crystal; space group; method; remark; mixing enthalpy with respect to R3̄m YCuO₂ and R3̄m BiCuO₂ [meV/atom]
YBi2Cu3O6; C2/m; r2SCAN; doubtful: the cell and its end members may not have kept one structure; -9.834